| crystal | system | method | remark | result |
|---|---|---|---|---|
| aqueous equilibrium [CeF4(H2O)2]⁻ + F⁻ ⇌ [CeF5]²⁻ + 2 H2O | - | ωB97M-V/C-PCM//B3LYP-D4 with no outer waters | the same calculation in ωB97M-V/SMD missed its lab check | log K for binding at 25 °C 10.3 |
| OH-terminated amorphous HfO<sub>2</sub> (6.7 OH nm⁻²) | reaction O-H* + Hf(MeCp)2Me(OMe) → O-Hf(MeCp)2Me* + MeOH (Hf(MeCp)2Me(OMe) = methoxo(methyl)bis(methylcyclopentadienyl)hafnium) at a full inhibitor layer of bis(dimethylamino)dimethylsilane (bound by SiMe2(NMe2)2 + H* → SiC4H12N* + C2H7N; 1.7 per nm²), less one molecule per cell,, at a gas pressure of 10 Pa, in a 1.19 nm² simulation cell | transition-state theory on optB88-vdW//r2SCAN+rVV10 | not checked against measurements; a spectator ligand has slipped on or left its metal; one patch of a glass that a learned potential made; with estimated vibrations | log10(r<sub>net</sub> / s⁻¹) per site at 150 °C, competing reactions neglected -3.1; log10(r<sub>net</sub> / s⁻¹) per site at 250 °C, competing reactions neglected -0.7; log10(r<sub>net</sub> / s⁻¹) per site at 350 °C, competing reactions neglected -0.8 |
| gaseous Si2HCl5⁺ | doublet, cation of: pentachlorodisilane | ωB97X-D3(BJ) | - | Hirshfeld net atomic charge on each chlorine 0.04 e; Hirshfeld charge of the SiH group 0.40 e; Hirshfeld partial charge on the silicon bearing no hydrogen 0.37 e; Hirshfeld ρ<sub>s</sub> per Cl atom 0.09; unpaired spin population on the SiH group from Hirshfeld analysis 0.32; spin population (Hirshfeld) on the Si atom with no Si–H bond 0.25 |
| H/O/TiN(111) with a full O layer on the next-layer N sites and an H:O ratio of 1:3, H sitting on O | dicarbonyl(methylcyclopentadienyl)(nitrosyl)molybdenum adsorbed, A = 0.93 nm² per cell | transition-state theory on rev-vdW-DF2//r2SCAN+rVV10 | not checked against measurements | Arrhenius parameter E<sub>a</sub> of molecular desorption at 250 °C 0.70 eV; base-10 logarithm of the rate constant for desorption of the intact molecule in s⁻¹ at 150 °C 9.8; base-10 logarithm of the rate constant for desorption of the intact molecule in s⁻¹ at 250 °C 11.4; base-10 logarithm of the rate constant for desorption of the intact molecule in s⁻¹ at 350 °C 12.5 |
| α-Ga<sub>2</sub>O<sub>3</sub> | iron atom occupying a gallium lattice site, charge state 0, 5 unpaired spins, defect concentration 1e20 cm⁻³, isotropic average | HSE06 (partly with r2SCAN force constants) + T-matrix and Boltzmann transport | the same calculation in r2SCAN missed its lab check; leaves out scattering by the defect's spin or reorientation | κ<sub>lat</sub>(200 K) 24.8 W/mK; κ<sub>lat</sub>(400 K) 10.5 W/mK; κ<sub>lat</sub>(600 K) 6.87 W/mK |
| clean Cu(111) surface | reaction SiMe2(nOct)(NMe2) → SiMe2(nOct)* + NMe2* (SiMe2(nOct)(NMe2) = (dimethylamino)dimethyl(octyl)silane), A = 1.48 nm² per cell | optB88-vdW//r2SCAN+rVV10 | not checked against measurements | adsorbed-product state energy with respect to the isolated reactants -0.86 eV |
| isolated Mn⁰–Cs⁰ atom pair | lowest-energy electronic state found | scalar-relativistic r2SCAN | - | E<sub>HOMO</sub> at R = 1.3 Å -3.83 eV; E<sub>HOMO</sub> at R = 1.4 Å -3.31 eV; E<sub>HOMO</sub> at R = 1.5 Å -3.65 eV; E<sub>HOMO</sub> at R = 1.6 Å -3.43 eV; E<sub>HOMO</sub> at R = 1.8 Å -3.00 eV; E<sub>HOMO</sub> at R = 2 Å -3.02 eV |
| C<sub>2</sub>H<sub>4</sub>(ads) on bare cubic-phase TaN(100), distorted | adsorbed as the whole molecule, 0.65 per square nanometre | r2SCAN+rVV10 | the thin slab distorts; the surface is metastable, as it has a lower form | shortest C-Ta bond length between adsorbate and surface 2.21 Å; largest Δr(C–C) upon adsorption 0.230 Å; largest change in C-H bond length on adsorption 0.015 Å |
| the reaction IrCp(CO)2(g) + 5 HCOOH(g) → Ir(s) + 12 CO(g) + 15/2 H2(g) | - | CCSD(T) with measured sublimation enthalpies | - | 298 K reaction enthalpy 7.46 eV |
| hydroxylated α-Al<sub>2</sub>O<sub>3</sub> substrate, (0001) face, bridging OH site density 15.3 nm⁻² | reaction O-H* + O-MoF5* → (O)2MoF4* + HF (later ligand exchange; following O-H* + MoF6 → O-MoF5* + HF; the grafted Mo is bonded to one O of the surface), A = 1.37 nm² per surface cell | r2SCAN+rVV10 | - | ZPE correction to the barrier -0.10 eV; ΔZPE of reaction (to separated products) -0.10 eV |
| amorphous Hf2Si2O5N2 | reaction Si-N + NH3 → Si-NH2 + H-N of one molecule with one Si-N bond, at one 1.69 Å bond picked as typical, with the attacked Si bonded to 2 O and 2 N, and the leaving N to 3 Si at angles of 120° and 151° to the bond | r2SCAN+rVV10 | a learned potential made the glass; other bonds change too | ΔE<sub>ZPE</sub> (free gas + empty glass → pre-reactive complex) 0.11 eV |
| amorphous 4:1:1 indium-gallium-zinc oxide | In atom (bonded to 5 O at 2.05 to 2.23 Å), pristine, quenched model 1 | r²SCAN | such values missed their lab check, which had only other elements; a learned potential made the glass; the sign means little, as η is near 1 | nuclear quadrupole interaction constant C_Q(¹¹⁵In) 307 MHz; asymmetry parameter η of the electric field gradient tensor 0.92 |
| bare Mo(110) | Mo(CO)6 adsorbed on a full inhibitor layer of pivalic acid (bound by tBuCOOH → C5H9O* + O* + ½ H2; 2.6 per nm²), 1.54 nm² cell, gas at 10 Pa | transition-state theory on r2SCAN+rVV10 | not checked against measurements; with estimated vibrations | log10 of the equilibrium fractional coverage by the intact molecule at 250 °C, ignoring reactions -9.0 |
| bare W(100) | one impact of a neutral 15 eV He atom, incident along the normal, on a line that passes 1.18 Å from W at the top and 1.37 Å from W 1.5 Å below the top, slab at 0 K | r2SCAN+rVV10 on r2SCAN geometries | not checked against measurements; one trajectory, not a mean | lasting energy change (of the relaxed slab holding the He and whatever left it, at rest, over the untouched slab and the free projectile) 5.56 eV |
| bare NiAl(110) | N atom (in N2; bonded to N) of reacted N2O (split into N2 (on Ni) and O (on Al and Ni)), coverage 1.08 per nm² | r2SCAN ΔSCF on r2SCAN+rVV10 geometries | its lab check passed, but had no case like this; other products may be lower | BE(N 1s) relative to the Fermi edge with single-line experimental calibration 399.30 eV |
| AsGaIn≡As• near Al<sub>2</sub>O<sub>3</sub> on As-terminated In<sub>0.5</sub>Ga<sub>0.5</sub>As(001) | 1.4 Å into the In0.5Ga0.5As from interface 2, the lower As-terminated (001) face of In0.5Ga0.5As against Al2O3, total charge 0, reaction: As• + NH3 → As-NH2 + H | RPBE + transition-state theory with a kT/h prefactor | one path at one site in one model; the bonds that change differ from those named; the released atom ends up bonded, not free; not checked against measurements | log10(k<sub>forward</sub> [s⁻¹]), ZPE included, at 125 °C 3.8; log10(k<sub>forward</sub> [s⁻¹]), ZPE included, at 400 °C 7.8 |